DFT results

| Formula | Space group | Method | E(VB) − E(VB−1) [eV] |
|---|---|---|---|
| C14H15N3 | Cc | r²SCAN+rVV10 | 0.00 |
| FeAsSe | P2₁ | r2SCAN | 0.00 |
| Na₂MgSiO₄ | Pna2₁ | r2SCAN | 0.00 |
| Ba₃In₂O₅Te | P4/mmm | r2SCAN | 0.00 |